Calculated properties

| Compound | Symmetry | Functional | Remark | Alloy formation enthalpy from the P-6m2 parent compounds LiAuC2 and NaAuC2 [meV atom⁻¹] |
|---|---|---|---|---|
| sodium lithium gold carbide (Na2LiAu3C6) | No. 155 | HSE06 | doubtful: it includes the strain energy of another functional's geometry | 3.745 |